First-principles data

Compound, Symmetry, System, Theory, Remark, Result
TiFePt2, -, "(100)-oriented film, approximately 8 Å in thickness, {110}-oriented in the parent tetragonal frame, ruthenium in place of the outermost iron", DFT (PBEsol), -, average nearest-neighbor distance 2.603 Å; vertical height h between the lowest and highest atoms 5.674 Å; shortest interatomic distance between a substituted site and the remainder of the film 2.595 Å
K2PtSb2, Cmcm, "(100) surface, 13.8 Å film", r2SCAN+rVV10, -, VBM depth below vacuum 2.90 eV
Sr3Sc4O9, R3, "Ca dopant on a Sc site (site 2 of 4), 1 out of 8", SevenNet-l3i5 (machine-learned potential), -, substitution energy 3.21 eV
SrNi2Sb2, P4/nmm, "(100) surface plane, 4.5 Å slab", DFT-LDA, doubtful: it includes the strain energy of another functional's geometry, surface energy 1.02 J/m^2